Computed values

Within r2SCAN, the lanthanum palladium selenide LaPd<sub>3</sub>Se<sub>4</sub> [Pm-3n, #223] is found to have a mean linear thermal expansion at 300 K in the full quasi-harmonic approximation by r2SCAN of 8.8 10⁻⁶/K, a share of the positive part of the expansion at 300 K that modes with a negative Grüneisen parameter cancel, by r2SCAN of 7 % and an estimated high-temperature thermal pressure coefficient by r2SCAN of 2.34 MPa/K.
the thallium aluminum oxide TlAlO<sub>3</sub> [P6<sub>3</sub>/mmc, #194] (temperature: 300, bands: hse06, carriers: electrons, doping: 19) was studied in strained cells' stresses (r2SCAN), where its longitudinal modulus, as AMSET was given it equals 283 GPa.
Within r2SCAN, the titanium vanadium beryllium boride Ti<sub>5</sub>VBe<sub>2</sub>B<sub>10</sub> [Amm2, #38] (spin-orbit: if heavy) is found to have a phonon-limited resistivity at 300 K along the best direction in r2SCAN, with any correction for spin-orbit coupling of 9.80 μΩ cm, a ratio of the highest to the lowest resistivity by direction in r2SCAN, with any correction for spin-orbit coupling of 1.38, a phonon-limited resistivity at 77 K by Ziman's formula in r2SCAN, with any correction for spin-orbit coupling of 0.37 μΩ cm, a rise of the phonon-limited resistivity with temperature at 300 K of 0.521 % per K, a Drude lifetime of the electrons at 300 K in r2SCAN, with any correction for spin-orbit coupling of 36.7 fs and a plasma energy in r2SCAN, with any correction for spin-orbit coupling of 3.48 eV.
Mg<sub>3</sub>NiSi<sub>2</sub>O<sub>8</sub> [R-3m, #166] was studied in r2SCAN+U, where its net magnetic moment equals 0.00 μB/atom.
KY<sub>2</sub>CCl<sub>2</sub> [P6<sub>3</sub>/mmc, #194] was studied in r2SCAN, where its shear modulus equals 37 GPa and its Young's modulus equals 92 GPa.
the rhenium rhodium boride Re<sub>2</sub>RhB [Cmcm, #63] was studied in r2SCAN, where its net magnetic moment equals 0.00 μB/atom.
ZnAlNOF<sub>6</sub> [Pnma, #62] was studied in r2SCAN, where its formation energy equals -2.47 eV/atom.
The (21-1) surface of NiCr2O7 [P21/c] was studied in r2SCAN+U (remark: perhaps lowered by a distortion), where its surface energy equals 0.29 J/m2.
Within r2SCAN, the (101) surface of CaNiC [P42/mmc] is found to have a work function of 3.49 eV.
Ag5Ni2V3O12 [C2] was studied in r2SCAN+U, where its volume equals 13.9 Å³/atom.
the scandium titanium niobium boride ScTiNbB<sub>6</sub> [R3m, #160] was studied in r2SCAN, where its formation energy equals -1.01 eV/atom.
Within Boltzmann transport at a constant relaxation time (r2SCAN's bands fitted to HSE06's, with spin-orbit coupling), Cs<sub>2</sub>NaNi<sub>3</sub>RhTe<sub>6</sub> [R-3m, #166] (temperature: 300, bands: hse06, doping: 19) is found to have a Seebeck coefficient with 10¹⁹ holes per cm³ at 300 K from the bands alone of 477 μV/K, a conductivity mass with 10¹⁹ holes per cm³ at 300 K of 1.01 mₑ, a complexity factor with 10¹⁹ holes per cm³ at 300 K of 8.1, a peak power factor with holes at 300 K for 10 fs of 30.0 μW/(cm K²), a peak power factor with holes at 300 K for 10 fs along the best axis of 40.9 μW/(cm K²) and a ratio of the best axis's peak power factor with holes at 300 K to the worst axis's at that doping of 4.9.